Formula & Space group & System & Method & Remark & Result \\
\hline
Ti_Ni in a-Ni$_{50}$Ta$_{50}$ & - & unweighted average over sites & PBEsol on r2SCAN geometries & the same calculation in r2SCAN missed its lab check; a learned potential made the glass; some hops end in hardly any well; only 1 site gave a value; sites were chosen for an easy hop of the host's atom & activation energy of the vacancy hop relative to that of Ni itself (difference in barriers minus vacancy binding) 0.57 eV \\
amorphous In-Zn oxide (In:Zn = 1:5) & - & Zn atom (bonded to 4 O; 3.93 Å from the defect) at an O vacancy (charge +2; the missing O was bonded to 2 In and 2 Zn; nearest metals Zn at 2.0 Å, In at 2.4 Å, Zn at 2.6 Å, In at 2.9 Å and Zn at 3.3 Å) & HSE06 on r2SCAN geometries & such values missed their lab check; a learned potential made the glass & zinc-67 quadrupolar coupling C_Q -18.0 MHz \\
amorphous ternary oxide containing indium and gallium in a mole ratio of 1 to 5 & - & In atom (neighbours O at 2.14, 2.17, 2.24, 2.25 and 2.40 Å; H at 1.72 Å; nearest metal Ga at 3.11 Å; 1.72 Å from the defect) at interstitial H (charge -1; as H on metal; nearest metals In at 1.7 Å, Ga at 2.3 Å, Ga at 2.7 Å, Ga at 2.9 Å and Ga at 3.0 Å) & HSE06 ΔSCF on r2SCAN geometries & not checked against measurements; a learned potential made the glass; usually not the lowest form at this charge; includes a lasting rearrangement of the glass; without the cell's charged background, about 0.2 eV higher per unit of positive charge & In 3d BE shift vs. mean In BE of the defect-free film -0.64 eV \\
InGaZnO4 & P2/m & Tc on Ga's site, Ga and Zn ordered in rows, charge 0, spin 2, about Cs symmetry, nucleus: Tc with 5 O at 2.00 to 2.20 Å, part of the defect and with the most spin & r2SCAN on HSE06 geometries & - & integrated spin magnetization in the atom's Voronoi volume 3.143 electrons \\
gaseous SiF(NMe2) & - & name: (dimethylamido)fluorosilicon & binary-encounter-Bethe (BEB) theory on G0W0 levels//ωB97X-D3(BJ) & this method missed its lab check & maximum total electron-impact ionization cross section 12.4 Å² \\
Ge$_4$SeS$_3$ & P$\bar{1}$, #2 & interstitial Ta (Ta$_\text{i}$), atomically ordered alloy & DD-RSH-CAM & a lower state may be missing; this method missed its lab check on levels & emission linewidth at 300 K for hole capture by the +2 charge state 0.28 eV \\
single Zr adatom on TiN(111) with 1 ML of O occupying the sites of the next N layer & - & - & r2SCAN+rVV10 & this method missed its lab check on metal adatoms; an idealized termination & E$_{ads}$ (vs. isolated atom, negative = bound) -6.079 eV \\
HF$_2$⁻-mediated scission of the Si-Si σ bond in SiF$_3$-SiH$_2$CH$_3$ in water (cluster model of carbon-doped silicon) & - & 3 added explicit waters, c(etchant) = 1 mol/L, along the associative path & LC-ωPBE-D3(BJ)/SMD//B3LYP-D4 & this method missed its lab check & ΔG‡(25 °C, largest rise from reactants or any earlier minimum) 102.0 kJ mol⁻¹; base-10 logarithm of the per-bond Eyring rate in s⁻¹ at 25 °C and an etchant concentration of 1 mol L⁻¹ -5.1 \\
Y$_2$O$_3$ in non-crystalline form & - & one H2 molecule, at one cell's bottleneck, in a ring of 3 Y and 3 O atoms, centred 1.81 Å from the nearest atom of the undisturbed glass, closest contact H to Y 2.10 Å & transition-state theory on r2SCAN+rVV10 & not checked against measurements; a learned potential made the glass; for the intact gas, which may also react with the glass; uncertain by an order of magnitude or more; a real film may be far more permeable & log10 permeability coefficient (mol m⁻¹ s⁻¹ Pa⁻¹) for that cell at 25 °C, dilute gas -42.7; log10 permeability coefficient (mol m⁻¹ s⁻¹ Pa⁻¹) for that cell at 200 °C, dilute gas -32.1; log10 permeability coefficient (mol m⁻¹ s⁻¹ Pa⁻¹) for that cell at 400 °C, dilute gas -26.7 \\
zinc-blende GaP & F$\bar{4}$3m, #216 & N at the P position complexed with S at the P position (N$_\text{P}$–S$_\text{P}$), charge 0, spin 1/2, about Cs symmetry, nucleus: S with 4 Ga at 2.40 to 2.59 Å, part of the defect, 2.59 Å from the atom with the most spin & DD-PBE0 on HSE06 geometries & this charge is never the stable one & e²Qq/h of ³³S 5.69 MHz; integrated spin magnetization in the atom's Voronoi volume 0.054 electrons \\
reaction HfCp2* → Hf(cyclo[CCHCHCHCH])(Cp)* + H* on Si-terminated HfSi(210) (axes b < c < a) & - & - & r2SCAN+rVV10//rev-vdW-DF2 & the same calculation in rev-vdW-DF2 missed its lab check & activation barrier relative to the adsorbed reactant 0.45 eV \\
α-GaN & - & Al at the Ga position complexed with F at the N position (Al$_\text{Ga}$–F$_\text{N}$), charge +1, spin 1/2, about Cs symmetry, nucleus: F with 1 Al at 1.81 Å, part of the defect, 2.66 Å from the atom with the most spin & DD-PBE0 on HSE06 geometries & this charge is never the stable one & a$_{iso}$(¹⁹F) 1494 MHz; anisotropic ¹⁹F hyperfine constant b (A∥ = a + 2b) 91.3 MHz; integrated spin magnetization in the atom's Voronoi volume 0.132 electrons \\
reaction Mo((CH$_3$)$_3$CN)2(N(CH$_3$)$_2$)2* → Mo((CH$_3$)$_3$CN)(N(CH$_3$)$_2$)2* + (CH$_3$)$_3$CN* on Mo(321) precovered with 9.0 NH per nm² & - & A = 1.67 nm² & rev-vdW-DF2 & this method missed its lab check on clean surfaces' barriers; the layer rearranges into a higher form than its reference, and a lower one may exist; it may split as it lands; the barrier may be far too high, as the path may not begin at the reactant's lowest pose; the search may have missed a lower arrangement of the layer; DFT didn't follow the whole path & activation barrier relative to the adsorbed reactant 2.46 eV \\
a-HfO$_2$/a-SiO$_2$ stack & - & Hf atom (bonded to 5 O at 1.93 to 2.36 Å; 4.0 Å from the defect's centre; 0.7 Å into the amorphous HfO2 from the interface) at an O vacancy with added H (charge +3; 0.9 Å into the amorphous HfO2 from the interface) in a stack & HSE06 ΔSCF & atoms' shifts narrowly missed their lab check; one small model of the interface; includes a wider rearrangement of the stack; atoms move off their sites; the passivant doesn't stay bonded at the defect; the frozen core made Hf's shifts 21% too large in test molecules & hafnium 4f binding energy minus its average over the interior of the amorphous HfO$_2$ lacking the defect 1.06 eV \\
H-terminated Si$_{0.5}$Ge$_{0.5}$(100)-(2×1) with one H per dimer atom & - & etch step (*Ge)(*Si)(*SiH)Ge(OH) + H2O(g) → (*Si)(*SiH)Ge(OH)2 + *GeH (H2O breaking the Ge-Ge back bond), Ge bound before reaction to one O (1.81 Å), two Si (2.40 and 2.47 Å) and another Ge (2.45 Å), of which the 2.45 Å bond breaks, 1.22 nm² in-plane cell & r2SCAN+rVV10 & one random arrangement of the alloy & final-state length of the newly formed Ge–O bond 1.80 Å; final-state length of the newly formed Ge–H bond 1.53 Å \\
gas-phase reaction Ni(CH$_2$CHCH$_2$)$_2$ + HI → Ni(CH$_2$CHCH$_2$)I + CH$_3$CHCH$_2$ & - & - & ωB97M-V//ωB97X-D3(BJ) & - & Eckart transmission coefficient for the highest-energy transition state at 100 °C 1.1; Eckart transmission coefficient for the highest-energy transition state at 200 °C 1.1; Eckart transmission coefficient for the highest-energy transition state at 300 °C 1; Eckart transmission coefficient for the highest-energy transition state at 400 °C 1 \\